First-principles data

We ran r2SCAN on GaCuHfSc (F-43m) and found that its average net Bader charge per Sc atom is 1.45 e, its average net Bader charge per Hf atom is 1.13 e, its average net Bader charge per Cu atom is -1.13 e and its average net Bader charge per Ga atom is -1.46 e.